Computed values

| Formula | System | Method | Remark | Mass-weighted displacement ΔQ between charge states +1 and -1 [amu^½ Å] |
|---|---|---|---|---|
| H interstitial near the Al$_2$O$_3$/Al$_{0.25}$Ga$_{0.75}$N(0001) interface | 5.0 Å into the Al0.25Ga0.75N from interface 2, the N face, (000-1), of Al0.25Ga0.75N against Al2O3, bonded to 1 N at charge +1, bonded to 1 Al + 2 Ga at charge -1 | HSE06 | one site in one model; this method missed its lab check; includes rebonding | 7.8 |